Crystal; Case; Functional; Remark; Initial-state O 1s binding-energy shift (relative to its element's mean in the defect-free film) [eV]; Initial-state O 1s binding-energy shift (relative to the same atom without the defect) [eV]
amorphous oxide of Ga and Zn in the atomic ratio 5:1; "O atom (bonded to 3 Ga; 2.87 Å from the defect) at an O vacancy holding one H (charge +1; as H on metal; the missing O was bonded to 3 Ga; nearest metals Ga at 1.6 Å, Ga at 2.0 Å, Ga at 3.0 Å, Ga at 3.1 Å and Zn at 3.3 Å)"; r2SCAN meta-GGA; "not checked against measurements; a learned potential made the glass; includes a lasting rearrangement of the glass; without the cell's charged background, about 0.2 eV higher per unit of positive charge; with the core hole its sign may differ"; -0.20; -0.22
amorphous oxide of In and Ga in the atomic ratio 1:5; "O atom (bonded to 2 In and 1 Ga; 3.99 Å from the defect) at interstitial H (charge -1; as H on metal; nearest metals Ga at 1.5 Å, In at 2.3 Å, Ga at 2.3 Å, Ga at 3.5 Å and Ga at 3.5 Å)"; r2SCAN meta-GGA; "not checked against measurements; a learned potential made the glass; usually not the lowest form at this charge; includes a lasting rearrangement of the glass; without the cell's charged background, about 0.2 eV higher per unit of positive charge; with the core hole its sign may differ"; -0.33; -0.04
am-Ga2O3; "O atom (bonded to 3 Ga; 2.72 Å from the defect) at an O vacancy (charge 0; the missing O was bonded to 2 Ga; nearest metals Ga at 1.4 Å, Ga at 1.6 Å, Ga at 2.7 Å, Ga at 3.6 Å and Ga at 3.6 Å)"; r2SCAN meta-GGA; "not checked against measurements; a learned potential made the glass; with the core hole its sign may differ"; -0.12; 0.01
amorphous oxide with a metal composition of In:Ga:Zn = 2:1:2; "O atom (bonded to 2 In and 1 Ga; 2.76 Å from the defect) at an O vacancy with one H 2.9 Å away (charge -1; as H on metal; the missing O was bonded to 2 Ga and 1 Zn; the metals nearest to the vacant site are In at 2.1 Å, In at 2.1 Å, Zn at 2.2 Å, Zn at 3.3 Å and Ga at 3.4 Å)"; r2SCAN meta-GGA; "not checked against measurements; a learned potential made the glass; it may ionize in a larger cell; metals trap two of the electrons, and in HSE06 such forms are almost never as stable as charge +1; includes a lasting rearrangement of the glass; without the cell's charged background, about 0.2 eV higher per unit of positive charge; with the core hole its sign may differ"; -0.17; 0.18
amorphous In-Zn oxide (In:Zn = 2:1); "O atom (bonded to 4 In; to 3 In without the defect; 2.30 Å from the defect) at an O vacancy (charge +2; the missing O was bonded to 3 In and 1 Zn; nearest metals In at 2.3 Å, In at 2.3 Å, In at 2.6 Å, Zn at 2.7 Å and In at 3.3 Å)"; r2SCAN meta-GGA; "not checked against measurements; a learned potential made the glass; includes a lasting rearrangement of the glass; without the cell's charged background, about 0.2 eV higher per unit of positive charge; with the core hole its sign may differ"; 0.55; 0.54
amorphous oxide with a metal composition of In:Ga:Zn = 3:1:1; "O atom (bonded to 4 In; 3.00 Å from the defect) at an O vacancy holding one H (charge -1; as H on metal; the missing O was bonded to 2 In, 1 Ga and 1 Zn; nearest metals Zn at 2.0 Å, Ga at 2.1 Å, In at 2.3 Å, In at 2.5 Å and In at 3.2 Å)"; r2SCAN meta-GGA; "not checked against measurements; a learned potential made the glass; it may ionize in a larger cell; metals trap two of the electrons, and in HSE06 such forms are almost never as stable as charge +1; without the cell's charged background, about 0.2 eV higher per unit of positive charge; with the core hole its sign may differ"; 0.12; 0.01
amorphous In-Zn oxide (In:Zn = 1:3); "O atom (bonded to 2 In and 1 Zn; 2.60 Å from the defect) at an O vacancy holding one H (charge +1; as H on metal; the missing O was bonded to 3 In and 1 Zn; nearest metals In at 2.0 Å, In at 2.3 Å, Zn at 2.6 Å, In at 2.7 Å and In at 3.6 Å)"; r2SCAN meta-GGA; "not checked against measurements; a learned potential made the glass; without the cell's charged background, about 0.2 eV higher per unit of positive charge; with the core hole its sign may differ"; -0.41; 0.05
amorphous In2O3; "O atom (bonded to 4 In; 3.41 Å from the defect) at interstitial H (charge -1; as a hydroxyl; nearest metals In at 2.6 Å, In at 2.7 Å, In at 2.7 Å, In at 2.9 Å and In at 3.5 Å)"; r2SCAN meta-GGA; "not checked against measurements; a learned potential made the glass; it may ionize in a larger cell; metals trap two of the electrons, and in HSE06 such forms are almost never as stable as charge +1; includes a lasting rearrangement of the glass; without the cell's charged background, about 0.2 eV higher per unit of positive charge; with the core hole its sign may differ"; 0.18; -0.18